α-cristobalite SiO2(101) with 4.9 NH2 per nm², reaction N-H* + SiMe3(NMe2) → N-SiMe3* + HNMe2 (SiMe3(NMe2) = (dimethylamino)trimethylsilane), 1.63 nm² cell, gas at 10 Pa / transition-state theory on rev-vdW-DF2//r²SCAN+rVV10 (remark: this method missed its lab check on sticking probabilities; the slab has a lower form; the surface is metastable, as it has a lower form) / log10 of net reaction events per site per second at 150 °C, disregarding competing reactions -11.3 / log10 of net reaction events per site per second at 250 °C, disregarding competing reactions -9.7 / log10 of net reaction events per site per second at 350 °C, disregarding competing reactions -8.5 / log10 of net reaction events per site per second at 450 °C, disregarding competing reactions -7.7